Task: estimate the DFT-r2SCAN result for Pt2Rh8Mn in #12.
Answer: states at the Fermi level 1.26 per eV per atom

Task: estimate the DFT-r2SCAN result for SnAu2Sr in #62.
Answer: states at the Fermi level 0.34 per eV per atom

Q: What does DFT-r2SCAN give for Ce2La2H9 in #139?
A: The states at the Fermi level is 0.22 per eV per atom.

Task: estimate the DFT-r2SCAN result for Co2Y3Si7 in #38.
Answer: states at the Fermi level 0.46 per eV per atom

Q: What does DFT-r2SCAN give for Pd3Zr2 in #63?
A: The states at the Fermi level is 0.56 per eV per atom.

Q: What does DFT-r2SCAN give for SnNiCoMg in #216?
A: The states at the Fermi level is 0.27 per eV per atom.

Q: What does DFT-r2SCAN give for Al4Au3Ca2Si2 in #65?
A: The states at the Fermi level is 0.34 per eV per atom.

Task: estimate the DFT-r2SCAN result for Zn2Ni4Ti3 in #164.
Answer: states at the Fermi level 0.70 per eV per atom

Q: What does DFT-r2SCAN give for Fe6BP in #5?
A: The states at the Fermi level is 0.53 per eV per atom.

Q: What does DFT-r2SCAN give for BiIn3Au4Ba2 in #115?
A: The states at the Fermi level is 0.61 per eV per atom.

Task: estimate the DFT-r2SCAN result for Ag4OF2 in #12.
Answer: states at the Fermi level 0.050 per eV per atom

Q: What does DFT-r2SCAN give for In2BaGe2 in #164?
A: The states at the Fermi level is 0.074 per eV per atom.